rev-vdW-DF2 run on CCHCCHCC(ads) → CCHCC(ads) + CHC(ads) on Ru(10-15) (remark: this method missed its lab check) finished: Ea from the adsorbed reactant = 0.90 eV
r2SCAN with semicore states run on amorphous multicomponent oxide with In, Ga and Zn cations in a mole ratio of 2:1:3, Ga atom (bonded to 4 O at 1.82 to 1.85 Å), quenched sample no. 1, free of defects (remark: such values missed their lab check; a learned potential made the glass) finished: ⁷¹Ga C_Q = 18.2 MHz
LAK ΔSCF on r2SCAN geometries run on amorphous phase of InGaZnO4 (3 K/ps quench), O atom (neighbours Zn at 2.00 Å (which has 4 O), In at 2.02 Å (5 O), In at 2.11 Å (6 O); 2.62 Å from the defect) at an O vacancy holding two H (charge 0; as two H on metals; the missing O was bonded to 2 In and 1 Ga; nearest metals Ga at 1.9 Å, In at 2.0 Å, In at 2.5 Å, Zn at 3.1 Å and Ga at 3.4 Å) (remark: not checked against measurements; a learned potential made the glass) finished: EB(O 1s) − ⟨EB(O 1s, defect-free film)⟩ = -0.68 eV
LAK ΔSCF on r2SCAN geometries run on amorphous In-Ga-Zn oxide (In:Ga:Zn = 1:3:6), O atom (neighbours Ga at 1.82 Å (which has 4 O), Ga at 1.88 Å (3 O), Zn at 1.94 Å (4 O); 2.79 Å from the defect) at an O vacancy holding one H (charge +1; as H on metal; the missing O was bonded to 2 Ga and 2 Zn; nearest metals Ga at 1.8 Å, Ga at 2.3 Å, Zn at 2.3 Å, Zn at 2.5 Å and Zn at 3.2 Å) (remark: not checked against measurements; a learned potential made the glass; without the cell's charged background, about 0.2 eV higher per unit of positive charge) finished: EB(O 1s) − ⟨EB(O 1s, defect-free film)⟩ = 0.50 eV
CCSD(T)//ωB97X-D3(BJ) run on gas-phase dissociation In(vinyl)3 → In(vinyl)2 + C2H3 (remark: not checked against measurements) finished: energy required to break the bond at T = 0 K = 3.14 eV
PBE0-D3(BJ)//ωB97X-D3(BJ) run on SiH2Cl2 + HI → SiH2ClI + HCl (gas-phase protonolysis) finished: ΔrH(298 K) = 12.7 kJ/mol
DFT-PBEsol run on SrPdSi (P213), r2SCAN structure finished: resistivity–mean free path product, constant-λ approximation = 41.3 ×10⁻¹⁶ Ω m²
r2SCAN+rVV10 with spin–orbit coupling run on an adatom of F on free-standing monolayer 1T-PtS2 (remark: such values missed their lab check) finished: transition level ε(+/0) measured from the VBM = 0.80 eV, transition level ε(+/0) measured down from the CBM = 1.21 eV, CTL (+1/0) w.r.t. vacuum = -5.80 eV, transition level ε(0/-) measured from the VBM = 1.44 eV, transition level ε(0/-) measured down from the CBM = 0.57 eV, CTL (0/-1) w.r.t. vacuum = -5.16 eV
optB88-vdW//rev-vdW-DF2 run on SiO* → O* + Si* on Al-terminated Al3Ti(110) (remark: not checked against measurements) finished: reaction energy at infinite separation of the adsorbed species = -0.83 eV
DFT (LDA) run on La/Ta co-doped tetragonal Hf0.5Zr0.5O2 (P42/nmc) with 3.12% La and 3.12% Ta on the cation sites, fully relaxed, single Hf15Zr15LaTaO64 SQS (remark: not checked against measurements) finished: shortest lattice parameter of the pseudocubic cell = 5.031 Å, intermediate edge length of the pseudocubic cell = 5.037 Å, longest pseudocubic lattice parameter = 5.127 Å
r2SCAN with HSE06 band edges run on α-gallium oxide, Ta at an interstitial site (Ta_i) (remark: a lower state may be missing; spin-orbit coupling matters here, and is left out; less sure for a partly filled d or f shell; an unsure finite-size correction; the host's gap may be too narrow) finished: transition level ε(5+/3+) measured from the VBM = 3.14 eV, transition level ε(5+/3+) measured down from the CBM = 1.50 eV
r2SCAN+rVV10 run on amorphous Al2O3 surface bearing 7.2 OH groups per nm², trimethylamine adsorbed, surface cell area 1.11 nm² (remark: not checked against measurements; one patch of a glass that a learned potential made; the slab has a lower form) finished: adsorption energy for molecular (undissociated) adsorption, negative if favourable = -1.41 eV